Computed values

A neutral Te-site vacancy in silver gallium telluride (Ag2GaTe3) [Cc, #9] (Te-rich) was studied in r²SCAN+rVV10, where its defect formation energy equals 1.50 eV.

Cu4Zn3Ga2 intermetallic [P4/mmm, #123] was studied in r²SCAN+rVV10, where its volume equals 13.2 Å³/atom.

A (010) slab of calcium gadolinium oxide (CaGd4O7) [P-1, #2] was studied in DFT-r2SCAN, where its surface energy equals 1.09 J/m2.

yttrium hafnium nitride (YHf2N3) [P63mc, #186] was studied in DFT-r2SCAN, where its energy of formation equals -1.94 eV/atom.

LaZrPt intermetallic [P4/nmm, #129] was studied in DFT-r2SCAN, where its bulk modulus equals 91 GPa.

Within DFT-r2SCAN, a (001) slab of barium pentatitanate [P21/c, #14] (remark: perhaps lowered by a distortion) is found to have a surface energy of 0.90 J/m2.

Within DFT-r2SCAN, the (103) surface of MoSi2-type Hf2Cu [I4/mmm] is found to have a work function of 4.12 eV.

Within DFT-r2SCAN, the (1-11) surface of Pd13B2 [P-1] is found to have a surface energy of 1.76 J/m2.

Within r²SCAN+rVV10, a (11-20) slab of cobalt(II) telluride [P63/mmc, #194] is found to have a surface energy of 1.05 J/m2.

The (001) surface of Sc2TiN3 [I4/mmm] was studied in DFT-r2SCAN, where its surface energy equals 1.29 J/m2.

Within DFT-r2SCAN, a (11-20) slab of niobium nitride (Nb5N6) [P63/mcm, #193] is found to have a work function of 3.68 eV.

Within r²SCANh, calcium zinc molybdenum oxide (Ca7ZnMo8O32) [P1, #1] (no spin) is found to have a density of 4.42 g/cm³.